Simulation summary

According to r²SCAN, an O atom (bonded to 2 In, 1 Ga and 1 Zn; to 1 In, 1 Ga and 1 Zn without the defect; 3.79 Å from the defect) at an O vacancy (charge +2; the missing O was bonded to 1 In, 1 Ga and 1 Zn; nearest metals Zn at 2.2 Å, Ga at 3.0 Å, Zn at 3.4 Å, In at 3.4 Å and Zn at 3.4 Å) in low-density a-InGaZnO4 (ρ = 5.24 g/cm³) (remark: such values missed their lab check; a learned potential made the glass; the structure isn't a minimum in HSE06; includes a lasting rearrangement of the glass) has a C_Q (e²qQ/h) of ¹⁷O of 3.16 MHz and a quadrupolar asymmetry of 0.87.
At the HSE06 on r2SCAN geometries level, an O atom (bonded to 2 Ga and 2 Zn at 1.90 to 2.03 Å) in amorphous In-Ga-Zn oxide (In:Ga:Zn = 1:3:2) (defect-free, quenched sample 7) (remark: such values missed their lab check; a learned potential made the glass) shows a C_Q (e²qQ/h) of ¹⁷O of -2.12 MHz.